With transition-state theory on rev-vdW-DF2//r²SCAN+rVV10, we obtain for the etch step (*O)3Si(CH3) + CF3(g) → (*O)3Si(CH2•) + CHF3(g) (CF3• taking H) on α-cristobalite SiO2(101) surface with 4.9 single silanols/nm² (supercell cross-section 1.63 nm²) (remark: r2SCAN+rVV10 missed its lab check on barriers; a barrierless path may exist; semilocal DFT tends to lower or remove radicals' barriers) a log10 of the rate of passage through the TS in s⁻¹ per free site from the gas-phase reactant at 1 Torr and 25 °C of -0.6, a log10 of the rate of passage through the TS in s⁻¹ per free site from the gas-phase reactant at 1 Torr and 250 °C of 0.5, a log10 of the rate of passage through the TS in s⁻¹ per free site from the gas-phase reactant at 1 Torr and 600 °C of 1.3, a log10 of the rate constant in s⁻¹ for reaction from the adsorbed state at 25 °C of 6.6 and a log10 of the rate constant in s⁻¹ for reaction from the adsorbed state at 250 °C of 8.7.